| formula | case | theory | remark | infrared intensity lost (per cell, as that of one line of the same height) [km/mol] |
|---|---|---|---|---|
| a-SiO2 terminated by OH at an areal density of 4.1 nm⁻² | loss peak (mostly the antisymmetric deformation of CH3 bonded to N) in the infrared difference spectrum (after less before, reacting groups only, field normal to the surface, 20 cm-1 line width) of the step O-H* + (O)2Hf(C5H5)(NMe2)* → (O)3Hf(C5H5)* + HNMe2 (earlier: HfCp(NMe2)3 binds at O-H and loses NMe2 as HNMe2, then the grafted group loses NMe2 as HNMe2 to another O-H), 1.5 nm² cell | r²SCAN+rVV10 | not checked against measurements; one small patch, and a learned potential made the glass; the product may have lower forms | 13 |
| m-HfO2(001), aminated, with bridging NH2 and bridging OH densities of 3.8 and 3.8 per nm² respectively | loss peak (mostly the O-H stretch of hydrogen-bonded OH bonded to two Hf) in the infrared difference spectrum (after less before, reacting groups only, field normal to the surface, 20 cm-1 line width) of the step N-H* + MoO2Cl2 → N-MoO2Cl* + HCl, 1.1 nm² cell | r²SCAN+rVV10 | not checked against measurements; the product may have lower forms | 4.7 |
| (110)-oriented silicon with hydrogen surface termination outside the reaction site | loss peak (mostly the Si-H stretch of SiH2 bonded to Cl and Si) in the infrared difference spectrum (after less before, reacting groups only, field normal to the surface, 20 cm-1 line width) of the step SiH2Cl* → SiH* + HCl(g) (at two bonded surface atoms (Si-SiH2Cl and Si-H)), 1.3 nm² cell | r²SCAN+rVV10 | not checked against measurements; the product may have lower forms | 3.1 |
| a-InGaZnO4 terminated by OH at an areal density of 6.9 nm⁻² | loss peak (mostly the O-H stretch of hydrogen-bonded OH bonded to Ga and In) in the infrared difference spectrum (after less before, reacting groups only, field normal to the surface, 20 cm-1 line width) of the step O-H* + O-AlCl2* → (O)2AlCl* + HCl (earlier: AlCl3 monomer binds at O-H and loses Cl as HCl), 1.2 nm² cell | r²SCAN+rVV10 | not checked against measurements; one small patch, and a learned potential made the glass; other bonds also changed, which the equation doesn't show; the product may have lower forms | 15 |